Computed values

Zr(HPO3)2 in P-3m1; r2SCAN+rVV10; shear modulus: 27.9 GPa; Young's modulus: 69.4 GPa; Poisson ratio: 0.24; density: 3.08 g/cm³; hydrostatic bulk modulus: 23.5 GPa; universal anisotropy index: 7.9